Relaxed structures from a DFT study of the gas-phase abstraction CoH(PF3)4 + Cl → Co(PF3)4 + HCl

They can include metastable forms and fragments. Learned potentials proposed many of the starting structures.

The reactants' complex (1 Cl, 1 Co, 12 F, 1 H and 4 P atoms, doublet), relaxed in ωB97X-D3(BJ):
19
pbc="F F F"
Co 0.022 -0.075 -0.256
F 1.325 -2.876 0.318
P 1.567 -1.514 -0.412
F 1.904 -2.061 -1.817
F 3.001 -1.219 0.099
F -0.616 -1.592 2.559
P -1.274 -0.972 1.287
F -2.187 -2.168 0.881
F -2.344 -0.076 1.985
F -2.888 0.767 -1.095
P -1.376 1.031 -1.399
F -1.403 0.794 -2.926
F -1.392 2.581 -1.379
F 0.713 2.937 0.608
P 0.93 1.446 0.957
F 0.473 1.499 2.457
F 2.459 1.432 1.191
H -0.5 -1.061 -1.233
Cl 1.584 1.127 -1.824
